- reaction Ru(chd)(CO)2* → Ru(chd)(CO)* + CO* on Al/Ru-terminated RuAl(110), chd: 1,3-cyclohexadiene: harmonic transition-state theory on r2SCAN+rVV10//rev-vdW-DF2 (remark: the same calculation in rev-vdW-DF2 missed its lab check on barriers; no saddle was found on the path; the slab's lower magnetic state isn't used) log10(kf/s⁻¹) at 200 °C 12.3, log10(kf/s⁻¹) at 300 °C 12.5, log10(kf/s⁻¹) at 400 °C 12.8, log10 of the reverse rate constant in s⁻¹ at 300 °C, per site at unit coverages 8.6
- β-Si3N4(0001) (F: 6.0 nm⁻², NH: 6.0 nm⁻²), etch step (*N)2SiF2 + HF(g) + NH3(g) → (*N)SiF3 + *NH + NH3(g) (HF breaking the Si-N back bond, with NH3 as the proton's relay; once the site has reacted with 1 HF; the site also has a dative bond to *NH2), simulation box with 1.50 nm² in-plane area: r2SCAN+rVV10 (remark: one edge is a state of the slab's back; other bonds change too) E_HOMO − E_vac of the slab (after the step, any gaseous product desorbed) -6.44 eV, lowest unoccupied energy level of the slab relative to vacuum after the reaction step and removal of any gaseous product -1.85 eV
- alpha-quartz silicon dioxide, V_{Si}–H_{i} center, spin magnetic moments of 2 and 1 μB in charge states +1 and 0, respectively: r²SCAN (remark: this method missed its lab check) E(+1/0) - E_VBM 1.47 eV, donor ionization energy (+1/0) 5.13 eV
- 8-cation-layer α-Al2O3(01-12) slab (corundum, R-3c) in vacuum, indices on the 4.8×4.8×13.0 Å cell, (2×2) cell, no passivation, 2 Mg_Al and 1 V_O per 97 Å² supercell, dopants in the top cation layer: r2SCAN+rVV10 (remark: this method missed its lab check) ΔE_seg from the slab center, negative if favorable -1.309 eV per Mg
- In-Ga-O in the amorphous phase (In:Ga at. ratio 1:1), O atom (bonded to 1 In and 2 Ga; 2.79 Å from the defect) at interstitial H (charge +1; as a hydroxyl; nearest metals Ga at 2.4 Å, Ga at 2.4 Å, In at 2.8 Å, In at 2.9 Å and Ga at 3.0 Å): LAK on r2SCAN geometries (remark: such values missed their lab check; a learned potential made the glass; includes a lasting rearrangement of the glass) C_Q (e²qQ/h) of ¹⁷O -4.17 MHz
- homogeneous gas reaction in which CoH(PF3)3 oxidatively adds Si2H6 to afford CoH(SiH3)2(PF3)3: r2SCAN-D4//ωB97X-D3(BJ) (remark: the same calculation in ωB97M-V missed its lab check on activation energies) 298 K activation enthalpy for the singlet channel measured from the separated-reactant asymptote -36.2 kJ mol⁻¹
- isolated slab with 8 metal-atom layers built from bulk ferroelectric Pca21 Hf0.5Zr0.5O2 in the (011) orientation, +1.5% in-plane biaxial strain, no adsorbates, polar axis along [001], Hf and Zr on alternating planes: r2SCAN+rVV10 (remark: not checked against measurements; it may have no barrier to the lower form; only metastable) mean M–(μ_2-O) bond distance on the face with positive bound charge 2.01 Å, mean QTAIM charge of O with 2 nearest-neighbour cations at the polarisation's positive face -1.26 e, mean M–(μ_3-O) bond distance on the face with positive bound charge 2.17 Å, mean QTAIM charge of O with 3 nearest-neighbour cations at the polarisation's positive face -1.34 e
- monoclinic hafnium dioxide (space group P21/c, no. 14), Ti_{Hf}–Li_{i} center, lowest-energy configuration for each charge state: HSE (remark: not checked against measurements) E(+1/0) - E_VBM 3.35 eV, shift per unit pressure of the (+1/0) defect level measured from the valence band edge, ET − EV 7 meV/GPa, pressure derivative of the (+1/0) level depth below the conduction-band minimum -7 meV/GPa
- In-Ga-O in the amorphous phase (In:Ga at. ratio 2:1), O atom (neighbours In at 2.05 Å (which has 5 O), In at 2.06 Å (5 O), In at 2.16 Å (6 O); 2.6 Å from the defect) at an O vacancy (charge +2; the missing O was bonded to 4 In; nearest metals In at 2.3 Å, In at 2.4 Å, In at 2.5 Å, In at 2.8 Å and In at 3.0 Å), spectral broadening 1 eV, measured ZnO peak used as the energy calibration standard: r2SCAN with half a core hole (remark: such values missed their lab check; a learned potential made the glass) O K-edge absorption onset at a cross section of 0.25 Mb 531.01 eV, normalized first moment of the O K-edge XAS spectrum over 528–548 eV 538.46 eV, E_peak (O K-edge XAS, peak 1 of 5) 532.4 eV, absorption peak position E_peak at the O K edge (peak 2 of 5) 533.7 eV, O K-edge XANES peak position (peak 3 of 5) 537.3 eV, X-ray absorption peak energy Ep (O K edge, 4th of 5 peaks) 540.7 eV
- shorted metal-ferroelectric-metal structure of Pca2_1 Hf0.5Zr0.5O2(001) with O-terminated RuO2(100) as top and bottom electrodes, 8 cation planes thick, ordered alloy, rutile RuO2 strained to fit the film, abrupt single-domain model, polarization counted from cubic fluorite, with 1/2 O removed and 1/2 F added for each outermost cation at its top interface, polarized toward the top interface: PBEsol on r2SCAN+rVV10 geometries (remark: not checked against measurements; an electrode reconstructed; an energy is sensitive to spin; the reference film became distorted at an interface; includes any change in the interface's reconstruction) energy change from the stoichiometric interface (relative to O2 and F2 at 0 K, uncorrected) -1.06 eV per O replaced
- the reaction HCOOH* → CHOH* + O* on Ru(0001) precovered with 5.9 Cl per nm², 1.02 nm² cell: harmonic transition-state theory on rev-vdW-DF2 (remark: this method missed its lab check on clean surfaces' barriers) log10(kf/s⁻¹) at 200 °C 1.0, log10(kf/s⁻¹) at 300 °C 2.9, log10(kf/s⁻¹) at 400 °C 4.3
- gaseous GaMe2(tBu), name: (tert-butyl)dimethylgallium: binary-encounter-Bethe (BEB) theory on G0W0 levels//ωB97X-D3(BJ) (remark: not checked against measurements) electron-impact total ionization cross section (TICS) at 10 eV 0.245 Å², electron-impact total ionization cross section (TICS) at 12 eV 0.895 Å², electron-impact total ionization cross section (TICS) at 15 eV 3.06 Å², electron-impact total ionization cross section (TICS) at 20 eV 8.19 Å², electron-impact total ionization cross section (TICS) at 30 eV 15.3 Å², electron-impact total ionization cross section (TICS) at 50 eV 20.9 Å²